{"compound": "CdZn2S3", "space_group": "I-4m2", "method": "PBE0", "calculated widest gap near the Fermi level [eV]": 3.423, "calculated gap between filled and empty levels [eV]": 3.423}
{"compound": "InAu7O4", "space_group": "C2/m", "method": "HSE06@PBE", "calculated widest gap near the Fermi level [eV]": 1.246, "calculated gap between filled and empty levels [eV]": 1.246}